- CoCl2 in C2/m, no. 12: r²SCAN0 largest spin moment on one atom 2.729 μB [lab value: CoCl2 (rhombohedral, R-3m): ordered moment = 3.1 μB (for Co, neutron diffraction)]
- Ni7Ga2Ge2 in P-6m2, no. 187: DFT (PBE) formation energy -0.3 eV per atom